Computed values

At the HSE06 hybrid DFT level, phosphorus at the selenium position in Ba<sub>3</sub>In<sub>2</sub>O<sub>5</sub>Se [P4/mmm] (1 in 4) shows a calculated widest gap near the Fermi level of 0.522 eV, a calculated gap between filled and empty levels of 0.000 eV, a net spin moment of the cell of 1 μB and a largest spin moment on one atom of 0.751 μB.

According to DFT-LDA, Fe3RuAl12 [Amm2] (remark: doubtful: it includes the strain energy of another functional's geometry) has an energy of mixing from FeAl3 and RuAl3 in the P42/mnm structure of 4.024 meV/atom.

At the DFT (PBEsol) level, a neutral zirconium vacancy defect (next to 4 Au, 4 In and 4 Zr) in Au<sub>2</sub>InZr<sub>3</sub> [P4/mmm] (24-atom cell, from the pure elements) (remark: doubtful) shows a formation energy of 2.16 eV.

According to MS-PBEl, Ga6AlAs5Sb2 [P1] has a calculated gap between filled and empty levels of 0.000 eV.

According to PBEsol+SOC, Mg<sub>2</sub>MnNi<sub>3</sub> [P6<sub>3</sub>/mmc] has a magnetic moment of 0.62 μB/atom.

At the PBEsol+SOC level, a (100)-oriented surface of C<sub>2</sub>CuU [P4/nmm] (3.5 Å film) shows a calculated band gap of 0.00 eV.

At the r2SCAN meta-GGA level, the neutral scandium self-interstitial in Ca<sub>4</sub>ScTe<sub>8</sub>Y<sub>3</sub> [R-3m] (32-atom cell) shows a largest shift of a host atom of 1.327 Å.

According to GW (G0W0@r2SCAN), titanium at the magnesium position in chalcopyrite As<sub>2</sub>GeMg (1 in 8) (remark: doubtful) has a calculated widest gap near the Fermi level of 0.769 eV.

At the PET-OMAD-S (machine-learned potential) level, Pt<sub>2</sub>RuSc<sub>3</sub> [P4/mmm] shows a shear modulus (Hill average) of 55.17 GPa, a Young's modulus (Hill average) of 146.4 GPa, an elastic constant C11 of 207.9 GPa, an elastic constant C12 of 108.6 GPa, an elastic constant C13 of 110.9 GPa and an elastic constant C33 of 192.1 GPa.

At the DFT-LDA level, a (11-20)-oriented surface of CrMoN<sub>4</sub>V<sub>2</sub> [P3m1] (6.8 Å film) shows a work function of 4.42 eV.

At the HSE06 hybrid DFT level, a (100) film of CaScTaIr2 (about 9 Å thick, with Rh for the outermost Ir) shows a density of states within about 0.2 eV of the Fermi level of 0.462 states/eV per atom, a spin polarisation near the Fermi level of 11.32 % and a largest spin moment on one atom of 0.443 μB.

At the r2SCAN meta-GGA level, chlorine at the oxygen position (site 3 of 3) in double perovskite La<sub>2</sub>O<sub>6</sub>TiZn (1 in 24) shows a net spin moment of the cell of 1 μB and a largest spin moment on one atom of 0.613 μB.

At the vdW-DF-C09 level, bromine at the selenium position (site 2 of 5) in Cd<sub>4</sub>Se<sub>5</sub>TeZn<sub>2</sub> [P3m1] (1 in 15) shows a calculated gap between filled and empty levels of 0.000 eV.

At the DFT-LDA level, a 2D slab of CdS<sub>3</sub>Sn<sub>2</sub> [Imm2] (1 layer) shows an ionization potential of 4.75 eV.

At the DFT-LDA level, a (100)-oriented surface of AsSU [P4/nmm] (3.8 Å film) shows a density of states within about 0.2 eV of the Fermi level of 2.209 states/eV per atom, a spin polarisation near the Fermi level of 95.95 % and a largest spin moment on one atom of 1.029 μB.

According to vdW-DF-cx, a neutral Y-on-In antisite in Y2ScInO [P4/mmm] (30-atom cell) has a density of states within about 0.4 eV of the Fermi level of 0.800 states/eV per atom.

According to DFT (PBEsol), Si<sub>3</sub>TaTi<sub>2</sub> [P2/m] has an elastic Debye temperature of 408.9 K.

According to DFT (PBEsol), a neutral cobalt vacancy defect (next to 8 Co and 4 Si) in AlCo<sub>6</sub>Si [P4/mmm] (32-atom cell) has a mean outward shift of the defect site's first shell of neighbours of -0.039 Å and a largest shift of a host atom of 0.075 Å.

According to r2SCAN meta-GGA, Cu<sub>10</sub>MoV [C2/m] (remark: doubtful) has a mean distance from V to its 12 nearest neighbours of 2.609 Å and a mean distance from Mo to its 12 nearest neighbours of 2.616 Å.

At the DFT (PBEsol) level, a (001)-oriented surface of CrRaS<sub>2</sub> [P4/nmm] (9.1 Å film) shows a magnetic moment of 0.99 μB/atom.

According to PBEsol+D3(BJ), a (11-20)-oriented surface of Ba<sub>2</sub>CdO<sub>2</sub>S<sub>2</sub>Zn [P3m1] (6.1 Å film) has an ionization potential of 4.13 eV.

At the DFT-LDA level, zirconium at the titanium position in K<sub>2</sub>O<sub>6</sub>SnTi [P4mm] (1 in 4) shows a density of states within about 0.4 eV of the Fermi level of 0.971 states/eV per atom, a net spin moment of the cell of 0.000 μB and a largest spin moment on one atom of 0.000 μB.

At the DFT-LDA level, aluminum at the gallium position (next to 1 Fe and 10 Ga) in FeGa<sub>12</sub>Mn [Amm2] (1 in 24) (remark: doubtful: the cells may differ in a second way, such as a distortion that only some of them made, so their differences needn't come from the stated change) shows a density of states within about 0.4 eV of the Fermi level of 0.374 states/eV per atom.

According to HSE06 hybrid DFT, a (110)-oriented surface of ordered BeSe<sub>0.5</sub>Te<sub>0.5</sub> [I-42d] (11.4 Å film) has an ionization potential of 6.11 eV.

According to r2SCAN meta-GGA, CaTe<sub>3</sub>Y<sub>2</sub> [P-3m1] has a density of states within about 0.4 eV of the Fermi level of 0.388 states/eV per atom.

According to DFT (PBEsol), a neutral Ga vacancy (next to 7 Rh and 1 Ru) in RuRh2Ga3 [P-3m1] (36-atom cell) (remark: doubtful) has a density of states within about 0.4 eV of the Fermi level of 0.358 states/eV per atom.

According to HSE06 hybrid DFT, a neutral O interstitial in Cs3RbBr4 [I4/mmm] (32-atom cell) has a calculated widest gap near the Fermi level of 4.476 eV and a calculated gap between filled and empty levels of 4.476 eV.

According to r2SCAN meta-GGA, the (11-20) surface of TaMo3C2N2 [P-6m2] (4.3 Å film) has a mean distance to the nearest neighbour of 2.056 Å, a distance between the film's outermost nuclei of 2.784 Å and a shortest distance between two atoms of 1.993 Å.

At the HSE06 hybrid DFT level, a (010)-oriented surface of NbW [Amm2] (9.6 Å film) (remark: doubtful: it includes the strain energy of another functional's geometry) shows a surface energy of 3.50 J/m2.

At the r2SCAN meta-GGA level, a neutral Y vacancy (site 1 of 2) in CaY3Si8 [P-4m2] (24-atom cell) shows a mean outward shift of the defect site's first shell of neighbours of -0.033 Å and a largest shift of a host atom of 0.120 Å.

At the DFT (PBEsol) level, MnNi<sub>5</sub>Pt<sub>6</sub> [P2/m] shows a bulk modulus of 228 GPa.

According to AM05, Zn substituting for Al (site 3 of 5) in InGa2Al5P8 [Pm] (1 in 10) (remark: doubtful: it includes the strain energy of another functional's geometry) has a substitution energy of 1.36 eV.